Calculated properties

Task: estimate the rev-vdW-DF2 result for *CH3 → *CH2 + *H over Rh(100).
Answer: C-H distance in the transition state (breaking bond) 1.66 Å, magnitude of the transition state's imaginary frequency (rigid slab) 753 cm-1, net Bader charge on the adsorbate in the transition state -0.17 e and zero-point correction to the forward barrier -0.10 eV

Task: estimate the rev-vdW-DF2 result for the band of the O-H stretch of hydrogen-bonded OH bonded to Si (the 3rd highest in wavenumber of 3 such; one mode per cell) at the reacting site after the step O-SiMe3* + Sn(NMe2)4 → O-Sn(NMe2)3* + SiMe3(NMe2) (earlier: SiMe3(NMe2) binds at O-H and loses NMe2 as HNMe2) on α-cristobalite SiO2(101) surface with 4.9 single silanol groups per nm² (supercell cross-section 1.6 nm²) (remark: the product may have lower forms).
Answer: mean length of the stretching bonds 1.021 Å